First-principles data

| crystal | case | functional | remark | result |
|---|---|---|---|---|
| hydroxylated monoclinic ZrO2(-111), with 4.5 bridging OH per nm² | reaction O-H* + Hf(NMe2)4 → O-Hf(NMe2)3* + HNMe2 (Hf(NMe2)4 = tetrakis(dimethylamido)hafnium) at a full inhibitor layer of acetylacetone (enol) (bound by Hacac + OH* → C5H7O2* + H2O; 3.0 per nm²), 1.33 nm² cell, gas at 10 Pa | transition-state theory on HSE06-D3(BJ)//r2SCAN+rVV10 | not checked against measurements; a higher saddle may lie on the way; an unconfirmed saddle; with estimated vibrations | Arrhenius activation energy of the reaction from the adsorbed state at 250 °C 2.77 eV; log k (base 10, k in s⁻¹) for the surface reaction from the adsorbed state at 250 °C -19.6; base-10 logarithm of the reactive sticking coefficient, 250 °C -34.4 |
| amorphous SiO₂ surface with an OH density of 4.1 nm⁻² | reaction O-H* + Ru(EtCp)(dmpd) → O-Ru(EtCp)* + Hdmpd (Ru(EtCp)(dmpd) = (2,4-dimethylpentadienyl)(ethylcyclopentadienyl)ruthenium), surface cell area 1.45 nm², p = 10 Pa | transition-state theory on optB88-vdW//r2SCAN+rVV10 | r2SCAN+rVV10 missed its lab check on sticking probabilities; an approximate top, which may be no true saddle; one patch of a glass that a learned potential made; the slab has a lower form | Arrhenius activation energy of the reaction from the adsorbed state at 250 °C 0.48 eV; log k (base 10, k in s⁻¹) for the surface reaction from the adsorbed state at 250 °C 8.0; lg(k_rev/s⁻¹), T = 250 °C 9.4; log10(r_fwd / s⁻¹) per site at 250 °C, reverse reaction neglected 4.1 |
| amorphous Al₂O₃ with 7.2 OH per square nanometre, following O-H* + WF₆ → O-WF₅* + HF | reaction WF5* + H2 → WHF4* + HF, surface cell area 1.11 nm², p = 10 Pa | transition-state theory on r2SCAN+rVV10 | not checked against measurements; one patch of a glass that a learned potential made; the precursor's own reaction is doubtful; the slab has a lower form | Arrhenius activation energy of the reaction from the adsorbed state at 250 °C 1.68 eV; log10(A / s⁻¹) for the reaction from the adsorbed state at 250 °C 11.0; log k (base 10, k in s⁻¹) for the surface reaction from the adsorbed state at 250 °C -5.2; lg(k_rev/s⁻¹), T = 250 °C 5.5; k_B T² d ln k_des/dT for the gaseous product at 250 °C 0.82 eV; log₁₀ of the Arrhenius prefactor for desorption of the gaseous reaction product, in s⁻¹, at 250 °C 15.9 |
| W(110) (clean surface) | reaction HfCp(NMe2)3 → C11H22HfN3* + H* (by C-H scission; HfCp(NMe2)3 = (cyclopentadienyl)tris(dimethylamido)hafnium) at a full inhibitor layer of acetylacetone (enol) (bound by Hacac → C5H7O2* + ½ H2; 2.7 per nm²), surface cell area 1.48 nm², p = 10 Pa | transition-state theory on r2SCAN+rVV10 | not checked against measurements; with estimated vibrations | Arrhenius activation energy of the reaction from the adsorbed state at 250 °C 2.28 eV; log10(A / s⁻¹) for the reaction from the adsorbed state at 250 °C 8.2; log k (base 10, k in s⁻¹) for the surface reaction from the adsorbed state at 250 °C -13.8; base-10 logarithm of the reactive sticking coefficient, 250 °C -26.1 |
| amorphous Si₃N₄ with surface densities of 4.3 NH₂ and 4.3 NH per nm² | reaction [C2H4S2]H* + MoO2Cl2 → [C2H4S2]MoO2Cl* + HCl at a full inhibitor layer of 1,2-ethanedithiol (bound by ethanedithiol + NH2* → C2H5S2* + NH3; 3.4 per nm²), surface cell area 1.16 nm², p = 10 Pa | transition-state theory on rev-vdW-DF2//r2SCAN+rVV10 | not checked against measurements; its edge-sharing tetrahedra may be unusually reactive; one patch of a glass that a learned potential made; the reference layer relaxed to a lower form; the slab has a lower form; with estimated vibrations | Arrhenius activation energy of the reaction from the adsorbed state at 400 °C 0.84 eV; log k (base 10, k in s⁻¹) for the surface reaction from the adsorbed state at 400 °C 7.0; lg(k_rev/s⁻¹), T = 400 °C 8.4; base-10 logarithm of the reactive sticking coefficient, 400 °C -7.3 |
| bare (100)-oriented Si₀.₅Ge₀.₅ surface reconstructed into a p(2×2) pattern of tilted dimers | reaction SiH2Cl2 → SiH2Cl* + Cl*, surface cell area 1.22 nm², p = 10 Pa | transition-state theory on optB88-vdW//r2SCAN+rVV10 | r2SCAN+rVV10 missed its lab check on sticking probabilities; a lower path may exist; a lower, reacted state exists; one random arrangement of the alloy | Arrhenius activation energy of the reaction from the adsorbed state at 250 °C 0.24 eV; log k (base 10, k in s⁻¹) for the surface reaction from the adsorbed state at 250 °C 9.2; lg(k_rev/s⁻¹), T = 250 °C -2.2; log10(r_fwd / s⁻¹) per site at 250 °C, reverse reaction neglected 1.8 |
| TiN (100), bare | reaction MoO2Cl2 → MoO2Cl* + Cl* at a full inhibitor layer of acetylacetone (enol) (bound by Hacac → C5H7O2* + ½ H2; 3.4 per nm²), surface cell area 1.78 nm², p = 10 Pa | transition-state theory on optB88-vdW//r2SCAN+rVV10 | not checked against measurements; the adsorbed precursor is ionized, so this holds only at about one per cell; with estimated vibrations | Arrhenius activation energy of the reaction from the adsorbed state at 400 °C 1.39 eV; log k (base 10, k in s⁻¹) for the surface reaction from the adsorbed state at 400 °C 0.2; log10(r_fwd / s⁻¹) per site at 400 °C, reverse reaction neglected -5.2 |
| Mo(110) (clean surface) | reaction MoO2Cl2 → MoOCl2* + O* at a full inhibitor layer of pyrrole (bound by pyrrole → C4H4N* + ½ H2; 4.6 per nm²), surface cell area 1.54 nm², p = 10 Pa | transition-state theory on rev-vdW-DF2//r2SCAN+rVV10 | not checked against measurements; from a constrained structure, not a true saddle; the adsorbed precursor is ionized, so this holds only at about one per cell; the inhibitors move aside, over an unknown barrier; the top may be a constrained point on the way into the layer; with estimated vibrations | Arrhenius activation energy of the reaction from the adsorbed state at 400 °C 0.41 eV; log k (base 10, k in s⁻¹) for the surface reaction from the adsorbed state at 400 °C 8.7; log10(r_fwd / s⁻¹) per site at 400 °C, reverse reaction neglected 0.5 |
| amorphous HfO₂ surface with an OH density of 6.7 nm⁻² | reaction O-H* + Ru(PhEt)(Et-chd) → O-Ru(PhEt)(Et-chd·H)* (Ru(PhEt)(Et-chd) = (1-ethyl-1,4-cyclohexadiene)(ethylbenzene)ruthenium), surface cell area 1.19 nm², p = 10 Pa | transition-state theory on rev-vdW-DF2//r2SCAN+rVV10 | this method missed its lab check on sticking probabilities; a lower path may exist; a structure isn't fully relaxed; crowded by its periodic images; one patch of a glass that a learned potential made | Arrhenius activation energy of the reaction from the adsorbed state at 250 °C 1.40 eV; log k (base 10, k in s⁻¹) for the surface reaction from the adsorbed state at 250 °C -1.2; lg(k_rev/s⁻¹), T = 250 °C 5.2; log10(r_fwd / s⁻¹) per site at 250 °C, reverse reaction neglected -6.0 |
| Ru(0001) (clean surface) | reaction [C4H10O3P]* + HfI4 → I* + [C4H10O3P]HfI3* at a full inhibitor layer of butylphosphonic acid (bound by BuPO3H2 → PC4H10O3* + ½ H2; 5.7 per nm²), less one molecule per cell,, surface cell area 1.57 nm², p = 10 Pa | transition-state theory on rev-vdW-DF2//r2SCAN+rVV10 | not checked against measurements; from a constrained structure, not a true saddle; includes a rearrangement of the surface; the reference layer relaxed to a lower form; the top may be a constrained point on the way into the layer; with estimated vibrations | Arrhenius activation energy of the reaction from the adsorbed state at 250 °C 1.51 eV; log k (base 10, k in s⁻¹) for the surface reaction from the adsorbed state at 250 °C -1.1; base-10 logarithm of the reactive sticking coefficient, 250 °C -15.6 |
| Cu2O(100) with 5.6 bridging OH per nm² (a model of copper's native oxide) | reaction [C2H5O]* + HfCl4 → Cl* + [C2H5O]HfCl3 at a full inhibitor layer of ethanol (bound by EtOH + OH* → C2H5O* + H2O; 5.6 per nm²), 1.43 nm² cell, gas at 10 Pa | transition-state theory on r2SCAN+rVV10 | not checked against measurements; a higher saddle may lie on the way; an unconfirmed saddle; with estimated vibrations | Arrhenius activation energy of the reaction from the adsorbed state at 250 °C 0.73 eV; log10(A / s⁻¹) for the reaction from the adsorbed state at 250 °C 12.5; log k (base 10, k in s⁻¹) for the surface reaction from the adsorbed state at 250 °C 5.5; base-10 logarithm of the reactive sticking coefficient, 250 °C -8.6 |
| Cu(111) (clean surface) | reaction [C2H3O2]* + HfCp2Cl2 → Cl* + [C2H3O2]Hf(C5H5)2Cl* (HfCp2Cl2 = dichlorobis(cyclopentadienyl)hafnium) at a full inhibitor layer of acetic acid (bound by AcOH → C2H3O2* + ½ H2; 6.7 per nm²), surface cell area 1.48 nm², p = 10 Pa | transition-state theory on optB88-vdW//r2SCAN+rVV10 | not checked against measurements; a higher saddle may lie on the way; a surface atom is drawn up, over an unknown barrier; an unconfirmed saddle; with estimated vibrations | Arrhenius activation energy of the reaction from the adsorbed state at 250 °C 0.96 eV; log k (base 10, k in s⁻¹) for the surface reaction from the adsorbed state at 250 °C 3.4; lg(k_rev/s⁻¹), T = 250 °C 11.3; log10(r_fwd / s⁻¹) per site at 250 °C, reverse reaction neglected -5.9 |
| amorphous TiO₂ surface with an OH density of 4.1 nm⁻² | reaction O-H* + MoO2Cl2 → O-MoO2Cl* + HCl at a full inhibitor layer of 3-hexyne (bound by hexyne + H* → C6H11*; 2.7 per nm²), surface cell area 1.46 nm², p = 10 Pa | transition-state theory on optB88-vdW//r2SCAN+rVV10 | not checked against measurements; an unconfirmed saddle; one patch of a glass that a learned potential made; with estimated vibrations | Arrhenius activation energy of the reaction from the adsorbed state at 400 °C 0.13 eV; log k (base 10, k in s⁻¹) for the surface reaction from the adsorbed state at 400 °C 12.2; lg(k_rev/s⁻¹), T = 400 °C 13.0; base-10 logarithm of the reactive sticking coefficient, 400 °C -1.3 |